First-principles data

At the r²SCAN level, Pd₅Au (P4/mmm, tetragonal) shows a cell volume per atom of 15.3 Å³/atom. At the LDA level, RbSnH₂ (C2, monoclinic) (remark: doubtful) shows a directional harmonic mean hole mass ⟨1/m_h*⟩⁻¹ of 1.263 mₑ.